Calculated properties

compound; system; method; remark; reaction energy ΔEr per molecule inserted into the monolayer (from 3.49 to 5.23 molecules/nm², negative if downhill) [eV]
uncovered (110) surface of TiO₂ with the rutile structure; ordered monolayer of the thiol C11H24S (R-SH → RS* + H*, R = undecyl, H* on a surface anion); BEEF-vdW on rev-vdW-DF2 geometries; "not checked against measurements; sensitive to the slab's thickness; a small difference, which magnifies errors; at one density or more, not every molecule is bonded to the surface; at one density or more, protons moved, so the layer isn't quite the equation's product"; -1.2